| formula | symmetry | theory | result |
|---|---|---|---|
| triclinic TiK2RbCl6 | P1 | HSE06 hybrid DFT | sizes of the largest moments within atomic spheres (Ti) 0.83 μB |
| monoclinic VTiInF6 | C2/c | HSE06 hybrid DFT | sizes of the largest moments within atomic spheres (V) 2.28 μB; sizes of the largest moments within atomic spheres (Ti) 0.73 μB |